compound, symmetry, system, experiment, theory, remark, result
magnetite (Fe3O4), -, +2.4% (001) biaxial strain, "unstrained Fe3O4 (spinel, Fd-3m): saturation moment per atom = 0.6 μB (from saturation magnetisation)", PBE, not the ground state, magnetic moment per atom 1.93 Bohr magnetons per atom
MoAg, Cmmm, -1.6% biaxial strain in the (001) plane, -, LDA, -, calculated band gap Eg 0.00 eV
CdZnW2O8, P2, at 20 GPa, -, PBEsol, -, volume 10.6 Å³ per atom
CdI2, -, "two-dimensional structure, both in-plane lattice constants changed by +0.75%", -, PET-OMat-S (machine-learned potential), without LO-TO splitting, highest optical phonon frequency at Γ 135 cm^-1